Simulation summary

DFT (r2SCAN) gives cesium indium bromide (CsInBr2) (space group Cmcm) a mean atomic volume of 38.5 Å³/atom.

Slack's formula on r2SCAN+rVV10's elastic constants gives KAu3S2 (space group P-3m1) a Slack-model lattice thermal conductivity κL at 300 K of 0.3 W/(m K).

DFT-PBE predicts that HoPtSi (space group Pnma) has a density ρ of 11.56 g/cm3, a decomposition energy (negative if stable) of -118 meV atom⁻¹ and a DOS(EF) of 0.44 per eV per atom.

DFT (r2SCAN) predicts that Na3VO4 (trisodium vanadate) (space group R3c) has a formation energy from the elements of -2.32 eV per atom. In the lab, Na3VO4 (phase not stated) shows a formation enthalpy of -1768 kJ/mol, or -2.2904 eV/atom (298 K).